Task: estimate the PBE0-D3(BJ)/SMD//B3LYP-D4 result for the aqueous reaction of OH⁻ and N(CH3)4⁺ with Si(NH2)2(OH)-NHSiH3 (a model cluster for Si3N4) that breaks the Si–N bond (with 3 extra water molecules treated explicitly, 1 mol L⁻¹ preassembled etchant, via an associative pathway) (remark: this method missed its lab check).
Answer: ΔG of the product complex vs. separated reactants (25 °C) -33.6 kJ/mol